Simulation summary

formula & space group & theory & remark & ΔE_f [eV atom⁻¹] \\
\hline
Hg2Cd4S3TeSe2 & Cm & DFT-LDA & doubtful: it includes the strain energy of another functional's geometry & -0.41 \\